Computed values

Crystal & Space group & Theory & Result \\
\hline
Zr$_2$SbSe$_6$ & C2/m & r²SCAN+rVV10 & overall nucleus-to-nucleus thickness of the 2D sheet 3.19 Å; layer strain upon isolation from the bulk 0.0 %; interlayer distance in the bulk crystal 6.30 Å; shortest interlayer contact distance d$_{min}$ 3.63 Å \\
NbS2 & P63mc & r²SCAN+rVV10 & overall nucleus-to-nucleus thickness of the 2D sheet 3.12 Å; layer strain upon isolation from the bulk 0.0 %; interlayer distance in the bulk crystal 6.09 Å; shortest interlayer contact distance d$_{min}$ 3.51 Å \\
tritin tetroxide & P2$_1$/c & r²SCAN+rVV10 & overall nucleus-to-nucleus thickness of the 2D sheet 5.29 Å; interlayer distance in the bulk crystal 8.11 Å; shortest interlayer contact distance d$_{min}$ 3.72 Å \\
C$_8$H$_8$O$_4$Zn & P-1 & r²SCAN+rVV10 & overall nucleus-to-nucleus thickness of the 2D sheet 12.26 Å; interlayer distance in the bulk crystal 12.36 Å; shortest interlayer contact distance d$_{min}$ 2.16 Å \\
C$_4$H$_6$FO$_6$Tb & C2/m & r²SCAN+rVV10 & overall nucleus-to-nucleus thickness of the 2D sheet 8.54 Å; interlayer distance in the bulk crystal 7.69 Å; shortest interlayer contact distance d$_{min}$ 1.88 Å \\
MnIn2Se2S2 & R3m & r²SCAN+rVV10 & overall nucleus-to-nucleus thickness of the 2D sheet 9.71 Å; interlayer distance in the bulk crystal 12.24 Å; shortest interlayer contact distance d$_{min}$ 3.10 Å \\
Th(HPO$_3$)$_2$ & P-3m1 & r²SCAN+rVV10 & overall nucleus-to-nucleus thickness of the 2D sheet 6.29 Å; layer strain upon isolation from the bulk -0.6 %; interlayer distance in the bulk crystal 5.22 Å; shortest interlayer contact distance d$_{min}$ 3.05 Å \\
ZnMnCl$_4$ & P2/m & r²SCAN+U+rVV10 & overall nucleus-to-nucleus thickness of the 2D sheet 2.78 Å; layer strain upon isolation from the bulk 0.0 %; interlayer distance in the bulk crystal 5.81 Å; shortest interlayer contact distance d$_{min}$ 3.64 Å \\
PdSO3 & P21/m & r²SCAN+rVV10 & overall nucleus-to-nucleus thickness of the 2D sheet 3.66 Å; interlayer distance in the bulk crystal 5.06 Å; shortest interlayer contact distance d$_{min}$ 2.95 Å \\
C6H18HgMnN4Sb2Se5 & P-1 & r²SCAN+rVV10 & overall nucleus-to-nucleus thickness of the 2D sheet 12.80 Å; interlayer distance in the bulk crystal 11.51 Å; shortest interlayer contact distance d$_{min}$ 2.55 Å \\
SnSeS & P6$_3$mc & r²SCAN+rVV10 & overall nucleus-to-nucleus thickness of the 2D sheet 3.04 Å; layer strain upon isolation from the bulk -0.2 %; interlayer distance in the bulk crystal 6.08 Å; shortest interlayer contact distance d$_{min}$ 3.73 Å \\
NaW2O2Br6 & Imm2 & r²SCAN+U+rVV10 & overall nucleus-to-nucleus thickness of the 2D sheet 3.59 Å; layer strain upon isolation from the bulk 0.0 %; interlayer distance in the bulk crystal 6.37 Å; shortest interlayer contact distance d$_{min}$ 3.83 Å \\
tellurium dioxide & P-1 & r²SCAN+rVV10 & overall nucleus-to-nucleus thickness of the 2D sheet 2.66 Å; interlayer distance in the bulk crystal 4.64 Å; shortest interlayer contact distance d$_{min}$ 2.83 Å \\
YPu$_2$I$_6$ & C2/m & r²SCAN+rVV10 & overall nucleus-to-nucleus thickness of the 2D sheet 4.60 Å; interlayer distance in the bulk crystal 7.48 Å; shortest interlayer contact distance d$_{min}$ 4.11 Å \\
LaPuO2I2 & P4mm & r²SCAN+rVV10 & overall nucleus-to-nucleus thickness of the 2D sheet 6.15 Å; layer strain upon isolation from the bulk -0.2 %; interlayer distance in the bulk crystal 9.18 Å; shortest interlayer contact distance d$_{min}$ 4.22 Å \\
Sb$_3$SeI$_7$ & P3m1 & r²SCAN+rVV10 & overall nucleus-to-nucleus thickness of the 2D sheet 3.73 Å; layer strain upon isolation from the bulk -0.2 %; interlayer distance in the bulk crystal 6.87 Å; shortest interlayer contact distance d$_{min}$ 4.07 Å \\